Simulation summary

compound & space group & theory & reflectance (450 nm) [%] & reflectance (550 nm) [%] & reflectance (633 nm) [%] & reflectance (650 nm) [%] \\
\hline
monoclinic AuGe₄Pt₂ & C2/m, no. 12 & r2SCAN & 57 & 59 & 63 & 64 \\